Simulation summary

crystal & space group & case & method & remark & result \\
\hline
GaAl3As2P2 & Pm, #6 & - & r²SCAN & - & volume per atom 21.6 Å³/atom \\
BaSrCo4O8 & P-31m & - & BEEF-vdW & not the ground state & net spin moment 0.70 μB per atom \\
La4PSbAs2 & Cmmm, #65 & biaxial ε_∥ = -1.5%, (001) plane & GGA-PBEsol & - & volume per atom 28.7 Å³/atom \\
Cd2Hg2SeTe3 & P3m1 & - & r²SCAN & - & volume per atom 34.0 Å³/atom \\
GeCl3F3Si & C2/m, #12 & - & SevenNet-l3i5+D3(BJ) (machine-learned potential) & - & formation energy from the elements -1.74 eV atom⁻¹ \\
TaFe4Zn & F-43m, #216 & - & HSE & doubtful & formation energy from the elements 0.08 eV atom⁻¹ \\
Pb3MoO6 & C2/m, #12 & - & HSE12s & - & threshold energy for strong absorption (10 per micrometer) 3.068 eV; reflectivity at 589 nm 22.92 %; refractive index at a wavelength of 589 nm 2.837; extinction coefficient κ (λ = 589 nm) 0.001; refractive index at a wavelength of 193 nm 2.019; extinction coefficient κ (λ = 193 nm) 1.447 \\
TaNi & Pnma & - & GGA-PBEsol & - & DOS near E_F (about ±0.2 eV) 0.795 states/eV per atom; G_VRH 69.31 GPa; VRH Young's modulus 189.1 GPa; Poisson's ratio from the Hill-averaged bulk and shear moduli 0.364; aggregate compressional wave velocity V_P 4.804 km/s; polycrystalline shear wave velocity 2.220 km/s \\
Zn4S3Te & Pm & - & r²SCAN & - & orientationally averaged effective hole mass (harmonic average) 0.353 m_0; G_VRH 31.50 GPa; VRH Young's modulus 81.87 GPa; Poisson's ratio from the Hill-averaged bulk and shear moduli 0.300; aggregate compressional wave velocity V_P 4.866 km/s \\
Ge3SeTe2 & Pmmn, #59 & -1.2% axial strain in the [100] direction & BEEF-vdW & - & volume per atom 27.7 Å³/atom \\
NbCr2Se5S & Cm, #8 & +1% axial strain in the [010] direction & rev-vdW-DF2 & - & maximum first-shell Se–neighbour separation r_max 2.609 Å; mean transverse strain ε_trans -0.229 % \\
BaSrZrTaO6 & I-4m2, #119 & - & GAM & - & DOS near E_F (about ±0.4 eV) 0.207 states/eV per atom \\